* the Σ5 (110)/(7-10)[001] asymmetric tilt grain boundary in fcc Cu: DFT-r2SCAN (remark: this method missed its lab check) specific grain boundary energy 1.044 J/m², interfacial excess volume per unit area 0.30 Å
* Σ33 (714)[11-2] symmetric tilt grain boundary in fcc Ir: DFT-r2SCAN (remark: this method missed its lab check) specific grain boundary energy 1.909 J/m², interfacial excess volume per unit area 0.41 Å
* fcc Al bicrystal boundary of Σ3 asymmetric tilt type, (11-1)∥(-1-15), tilt axis [1-10]: DFT-r2SCAN (remark: this method missed its lab check) specific grain boundary energy 0.521 J/m², interfacial excess volume per unit area 0.32 Å
* Σ9 (114)[1-10] symmetric tilt grain boundary in bcc W: RPBE (remark: the same calculation in r2SCAN missed its lab check) interfacial energy of the grain boundary 2.341 J/m²